formula  space group  method  E_form [eV/atom]
monoclinic K2CuF2Br2  C2/m, no. 12  HSE06 hybrid DFT  -1.9